* tetragonal KN3 [I4/mcm]: r2SCAN meta-GGA change in the energy gap on 1% in-plane stretching 24 meV